DFT results

crystal  space group  method  elastic shear modulus [GPa]  elastic modulus [GPa]
sodium titanium tantalum oxide NaTiTaO5  P21/m  r²SCAN  28.3  74